## wurtzite aluminium nitride, O_N defect, +0.75% (0001) epitaxial strain, dopant fraction 1/18
PBE+D3 results
remark: doubtful: it includes the strain energy of another functional's geometry
energy of substitution: 0.2 eV

## M'-yttrium orthotantalate, neutral Y_Ta defect, vs. pure elements, 24 atoms/cell
DFT-PBEsol results
defect formation enthalpy ΔH_f: 4.0 eV

## (010)-oriented CeLaAl2Si2 surface (Imm2), film 8.5 angstroms in thickness
DFT-PBE results
surface energy γ: 1.2 J m⁻²

## ScInAl2O6 (R3), Cd_Al defect (site 1 of 2), 1/8 substitution
DFT (r2SCAN) results
largest atomic spin magnetic moment: 0.094 Bohr magnetons